First-principles data

[r2SCAN+rVV10] Mn₆PtAl (space group Pm3̄, no. 200): near-Fermi-level density of states (DOS, window half-width ≈ 0.2 eV) = 0.570 states/eV per atom, electron spin polarization in an energy window around E_F = -36.28 %, maximum site-projected spin moment = 3.753 Bohr magnetons
[r2SCAN meta-GGA] CdZnTe2 (space group Pna21), -3.6% uniaxial strain along [001]: volume per atom = 31.2 Å^3/atom
[PBEsol+DMFT] Fe2Pd3Ni3 (space group Pm): largest local d moment surviving at long times in the paramagnet = 2.525 Bohr magnetons, largest unscreened (instantaneous) d-shell local moment = 2.771 Bohr magnetons
[HSE06 hybrid DFT] MoWRu₂Ni₄Si₁₀ (space group C2, no. 5): calculated band-gap energy = 0.00 eV
[TM] MoMnFeAl (space group F4̄3m, no. 216): volume per atom = 12.3 Å^3/atom
[HSE06 hybrid DFT] Ti₃MoRu₃Co (space group P4mm, no. 99), +1% biaxial strain in the (100) plane (remark: doubtful): volume per atom = 14.3 Å^3/atom
[r2SCAN meta-GGA] Ba₂CdSeO₆ (space group Fm3̄m, no. 225): volume per atom = 13.7 Å^3/atom
[GGA-PBEsol] Co2PtCu4Al3 (space group P3m1): net magnetic moment μ = 0.08 Bohr magnetons per atom